Computed values

With OFR2, we obtain for CaAgCl4 (I4/mcm, #140) a density of states within about 0.4 eV of the Fermi level of 0.371 states/eV per atom. Calculations on stannite BeCu2SnSe4 (on the lattice of BeCu2GeSe4) with HSE yield a theoretical band gap of 0.75 eV.